DFT results

At the DD-PBE0 on HSE06 geometries level, the (V_{C}–H_{i}) defect complex in 3C-SiC (3C polytype, charge 0, spin 1/2, about C2v symmetry, nucleus: C with 4 Si at 1.89 Å, 1.89 Å from the atom with the most spin, mean of 2 alike) shows a ¹³C Fermi contact term a of 25.4 MHz, an axial component b of the carbon-13 hyperfine tensor (A∥ = a + 2b) of 4.61 MHz and a net spin within the atom's Voronoi cell of 0.051 electrons.